DFT results

DFT (r2SCAN) predicts that Sc8ZrN6 (space group #148) has a formation enthalpy of -1.73 eV/atom.
DFT (r2SCAN) predicts that Sc3O4 (space group #227) has a formation enthalpy of -3.57 eV/atom.
r2SCAN+rVV10 gives CuAlGeSiN4 (space group Pc) a formation enthalpy of -0.82 eV/atom.
DFT (r2SCAN) gives YB2C (space group #55) a formation enthalpy of -0.61 eV/atom.
r2SCAN+rVV10 predicts that Sc2Hf3GaSb3 (space group #193) has a formation enthalpy of -0.75 eV/atom.
r2SCAN+U predicts that Ba3TiO5 (space group P4/ncc) has a formation enthalpy of -3.21 eV/atom.
DFT (r2SCAN) predicts that Mg4PtCu (space group #97) has a formation enthalpy of -0.43 eV/atom.
DFT (r2SCAN) gives YCu3Sc2S6 (space group P31m) a formation enthalpy of -1.52 eV/atom.
rev-vdW-DF2 predicts that Ca2SbI (space group R3m) has a formation enthalpy of -1.25 eV/atom.
DFT (r2SCAN) gives TaFeCo4 (space group P3m1) a formation enthalpy of -0.04 eV/atom.
DFT (r2SCAN) predicts that SrGd3Ti4O12 (space group Pm) has a formation enthalpy of -3.48 eV/atom.
hybrid DFT (HSE06) predicts that Mg2Mn2Al4Mo3O16 (space group #186) has a formation enthalpy of -2.52 eV/atom.
As measured, Cu3Al (phase not stated) has a formation enthalpy of -16.8 kcal/mol (298 K). DFT (r2SCAN) gives Cu3Al (space group I4/mmm) a formation enthalpy of -0.20 eV/atom.
DFT (r2SCAN) predicts that Ti4NbCN4 (space group #160) has a formation enthalpy of -1.64 eV/atom.
DFT (r2SCAN) gives ScPd5As (space group #123) a formation enthalpy of -0.73 eV/atom.
In the lab, WO3 (P21/c) shows a formation enthalpy of -842.91 kJ/mol (single crystal, 298.15 K, bomb calorimetry). HSEsol predicts that WO3 (space group #143) has a formation enthalpy of -2.15 eV/atom.